DFT results

* columbium [Im-3m, cubic], Os_Nb at the 1/2⟨111⟩ screw dislocation, Burgers vector 1/2⟨111⟩, line along ⟨111⟩, one defect per 8.5 Å of line: DFT (PBEsol) nearest-neighbor distance of Os in the bulk 2.78 Å, Lowdin charge of Os, bulk 0.20 e